DFT results

## In2P2O7 (P21/c)
r²SCAN+rVV10 results
density: 4.24 g/cm³
energy above competing phases: 54 meV/atom
cohesive energy: 5.10 eV/atom